DFT results

tetragonal La₂Rh₄As₃P (P4̄m2); r2SCAN; avg. Bader vol. (La): 20.4 Å3; avg. Bader vol. (Rh): 18.0 Å3; avg. Bader vol. (As): 17.9 Å3; avg. Bader vol. (P): 16.1 Å3
monoclinic Y₆C₃Se₂ (C2/m); r2SCAN; total magnetic moment per atom: 0.09 μB per atom
monoclinic C₁₄H₁₂CuN₆NiO₂ (C2/c); r2SCAN+rVV10; avg. Bader vol. (Cu): 9.6 Å3; avg. Bader vol. (Ni): 12.8 Å3; avg. Bader vol. (C): 10.4 Å3; avg. Bader vol. (O): 17.9 Å3; avg. Bader vol. (N): 17.5 Å3; avg. Bader vol. (H): 4.3 Å3
tetragonal Pr₉Sb₅O₅ (P4/n); r2SCAN+rVV10; avg. Im ε_inter for λ from 800 to 2500 nm: 2.6